First-principles data

crystal & space group & theory & remark & total energy with respect to the P422-ordered phase [meV per atom] \\
\hline
Ag3AuIn8 & Ibam & HSE12 & doubtful: it includes the strain energy of another functional's geometry & -1.248 \\